Calculated properties

| Crystal | Symmetry | Case | Functional | Remark | Result |
|---|---|---|---|---|---|
| MnFe2ZnN | P4/mmm | +2% biaxial strain in the (110) plane | PBEsol+SOC | - | DOS within ~0.2 eV of EF 1.018 states/eV per atom; max. atomic spin moment ms 3.005 μB; maximum on-site orbital magnetic moment (absolute value) 0.068 μB |
| delafossite CoPdO₂ | - | - | HSE06 | - | DOS within ~0.2 eV of EF 0.077 states/eV per atom |
| Ga₂PdPtTi₂ | No. 187 | - | PBEsol | - | DOS within ~0.2 eV of EF 0.619 states/eV per atom |
| CuO | F-43m | +1.2% uniaxial strain along [110] | r²SCAN | - | DOS within ~0.2 eV of EF 1.156 states/eV per atom; average vF 2.850 10⁵ m/s; energy relative to the unstrained structure 0.213 meV per atom; uniaxial stress σ (positive in tension) 0.553 GPa |
| Ga3AlNSb3 | Pmm2 | - | HSE06 | - | DOS within ~0.2 eV of EF 0.056 states/eV per atom |
| Cu₂RhTi | No. 123 | - | SCAN | - | DOS within ~0.2 eV of EF 0.879 states/eV per atom; average vF 2.512 10⁵ m/s |
| Sn₃Si₆C | No. 44 | at 2 GPa | vdW-DF2 | - | DOS within ~0.2 eV of EF 0.137 states/eV per atom |
| B11 CuTi | - | +4.5% shear strain between [100] and [001] | SCAN | - | DOS within ~0.2 eV of EF 0.568 states/eV per atom; average vF 3.838 10⁵ m/s |
| Sn₃Ge₅ | No. 8 | +1% biaxial strain in the (001) plane | rSCAN | - | DOS within ~0.2 eV of EF 0.044 states/eV per atom |
| AlCu₂Ir | No. 139 | on the lattice of NiCu2Al | WC | - | DOS within ~0.2 eV of EF 0.472 states/eV per atom; average vF 5.472 10⁵ m/s |
| Zn₂InPdBa | No. 107 | on the lattice of BaPdInSn2 | rev-vdW-DF2 | - | DOS within ~0.2 eV of EF 0.755 states/eV per atom |
| PtSrGe₃ | No. 107 | - | r2SCAN+rVV10 | - | DOS within ~0.2 eV of EF 0.309 states/eV per atom |
| V₄MoSc | No. 216 | - | vdW-DF2 | - | DOS within ~0.2 eV of EF 1.841 states/eV per atom |
| Zr₄C₂SSe | No. 187 | - | r²SCAN | - | DOS within ~0.2 eV of EF 0.205 states/eV per atom |
| RuWN₂ | No. 156 | - | vdW-DF-cx | - | DOS within ~0.2 eV of EF 0.569 states/eV per atom; average vF 3.748 10⁵ m/s |
| NbMoS3Se | P3m1 | -1.5% uniaxial strain along [11-20] | HSE06+D3(BJ) | - | DOS within ~0.2 eV of EF 0.350 states/eV per atom; energy relative to the unstrained structure 2.683 meV per atom; uniaxial stress σ (positive in tension) -3.330 GPa |
| SrRu2S4O2 | C2 | +1% biaxial strain in the (001) plane | HSE06 | - | DOS within ~0.2 eV of EF 0.157 states/eV per atom |
| AuGeAs₂ | No. 12 | at 10 GPa | r²SCAN | - | DOS within ~0.2 eV of EF 0.311 states/eV per atom; average vF 9.956 10⁵ m/s |
| Ru₂La₂GeSi | No. 99 | at 4 GPa | LDA | - | DOS within ~0.2 eV of EF 0.747 states/eV per atom |
| AlIn₂P₂As | No. 164 | - | TM | - | DOS within ~0.2 eV of EF 0.411 states/eV per atom |
| Sn₄Ni | No. 139 | -1.2% biaxial strain in the (001) plane | HSE06 | - | DOS within ~0.2 eV of EF 0.382 states/eV per atom; average in-plane stress (tensile positive) -2.141 GPa |
| HfZr2VN4 | P2/m | on the lattice of HfZr2TaN4 | r²SCAN | - | DOS within ~0.2 eV of EF 0.225 states/eV per atom; degree of spin polarisation around EF -23.76 %; max. atomic spin moment ms 1.918 μB |
| InTi₂N | No. 160 | - | LDA | - | DOS within ~0.2 eV of EF 0.584 states/eV per atom; average vF 2.560 10⁵ m/s |
| MoVSi₃Ge | No. 8 | +4.5% biaxial strain in the (100) plane | HSE06 | - | DOS within ~0.2 eV of EF 0.306 states/eV per atom; energy relative to the unstrained structure 66.96 meV per atom; average in-plane stress (tensile positive) 16.44 GPa |
| Rh₂MoW | No. 139 | - | LAK | - | DOS within ~0.2 eV of EF 0.477 states/eV per atom; average vF 7.084 10⁵ m/s |
| Ru₃LuB | No. 221 | - | HISS+SOC | - | DOS within ~0.2 eV of EF 0.571 states/eV per atom |
| Zr₂CSi | No. 194 | - | HSE06 | - | DOS within ~0.2 eV of EF 0.274 states/eV per atom |
| Y4ZnGa3 | P4/mmm | - | PBEsol | - | DOS within ~0.2 eV of EF 0.533 states/eV per atom; G_VRH 40.60 GPa; VRH Young's modulus 102.5 GPa; c11 139.9 GPa; c12 18.21 GPa; c13 56.58 GPa |
| silver gallium selenide (AgGaSe₂) | No. 31 | - | LDA | - | DOS within ~0.2 eV of EF 0.065 states/eV per atom |
| L12 Rh₃Sc | - | - | r²SCAN | - | DOS within ~0.2 eV of EF 0.850 states/eV per atom; average vF 4.257 10⁵ m/s; isotropically averaged Drude plasma energy 5.941 eV; bulk resistivity × MFP, directional mean 7.371 10⁻¹⁶ Ω m² |
| PbNiO₃ | No. 161 | - | HSE06 | doubtful: the cells may be in different spin or electronic states, so their differences needn't come from the stated change | DOS within ~0.2 eV of EF 0.339 states/eV per atom |
| Mo₃V₃N₄ | No. 99 | - | r²SCAN | - | DOS within ~0.2 eV of EF 0.433 states/eV per atom |